Computed values

* orthorhombic Na2CsP (space group Pmmn, orthorhombic), H_i[0] defect, supercell size: 32 atoms, reference: pure elements: HSE (remark: doubtful: it includes the strain energy of another functional's geometry) E_f 0.53 eV
* Sn4PtS10 (space group P-3m1), neutral Sn vacancy (site 2 of 2), 45-atom cell, from the pure elements: r²SCAN (remark: doubtful: it includes the strain energy of another functional's geometry) E_f 3.45 eV